Computed values

## CeMgPd5P2 [#123]
r²SCAN results
5d-projected local density of states at the Fermi level per eV per cerium atom: 0.33
4f-projected local density of states at the Fermi level per eV per cerium atom: 0.29
4d-projected local density of states at the Fermi level per eV per palladium atom: 0.16
3p-projected local density of states at the Fermi level per eV per phosphorus atom: 0.16